According to vdW-DF-cx, Ni$_{Co}$ (next to 12 Co) in CuCo$_3$ [P-6m2] (16.7% Ni) has a near-Fermi-level density of states (DOS, window half-width ≈ 0.4 eV) of 1.035 states/eV per atom, a spin polarization near the Fermi level of -57.30 %, a total magnetization of the cell of 8.43 Bohr magnetons and a highest spin moment of any atom of 1.590 Bohr magnetons.
According to PBE+D3, P$_{As}$ (next to 1 Be and 3 Ge) in BeGeAs$_2$ [R3m] (1 in 14) has a near-Fermi-level density of states (DOS, window half-width ≈ 0.4 eV) of 0.068 states/eV per atom.
According to r2SCAN, LiAg3 [Pm-3m] has a near-Fermi-level density of states (DOS, window half-width ≈ 0.4 eV) of 0.282 states/eV per atom.
According to PBE+D3(BJ), neutral V$_{S}$ (site 4 of 5) in Mo$_3$TaS$_5$Te$_3$ [Pm] (24-atom cell) has a near-Fermi-level density of states (DOS, window half-width ≈ 0.4 eV) of 0.289 states/eV per atom.
At the r2SCAN level, a neutral C interstitial in 3R-CaSi2 [R-3m] (under -1.2% of biaxial strain in the (0001) plane, 48-atom cell) (remark: doubtful: the average over energy may be far from the value at the Fermi level itself, and can even change the other way) shows a near-Fermi-level density of states (DOS, window half-width ≈ 0.4 eV) of 0.151 states/eV per atom.
According to LDA, fluorite-type NiSi$_2$ has a near-Fermi-level density of states (DOS, window half-width ≈ 0.4 eV) of 0.280 states/eV per atom.
At the r2SCAN level, filled skutterudite Fe$_4$LaSb$_{12}$ (remark: doubtful) shows a near-Fermi-level density of states (DOS, window half-width ≈ 0.4 eV) of 0.268 states/eV per atom and a spin polarization near the Fermi level of -77.81 %.
At the LDA level, Si$_{Al}$ in C11b AlCr$_2$ (1 in 9) shows a near-Fermi-level density of states (DOS, window half-width ≈ 0.4 eV) of 0.790 states/eV per atom.
According to TPSS, ordered Hf$_{0.75}$Zr$_{0.25}$N [P4/mmm] has a near-Fermi-level density of states (DOS, window half-width ≈ 0.4 eV) of 0.314 states/eV per atom.
At the PBE level, a neutral Sn vacancy in fluorite-type PtSn2 [Fm-3m] (24-atom cell) (remark: doubtful) shows a near-Fermi-level density of states (DOS, window half-width ≈ 0.4 eV) of 0.386 states/eV per atom.
According to PW91, S$_{N}$ (site 2 of 2) in Ti$_4$CN$_3$ [P4/mmm] (1 in 12) has a near-Fermi-level density of states (DOS, window half-width ≈ 0.4 eV) of 0.374 states/eV per atom.
At the r²SCAN+D3(BJ)-ATM level, Ga$_{Si}$ (site 2 of 3) in WSiC$_2$ [P3m1] (1 in 12) shows a near-Fermi-level density of states (DOS, window half-width ≈ 0.4 eV) of 0.317 states/eV per atom.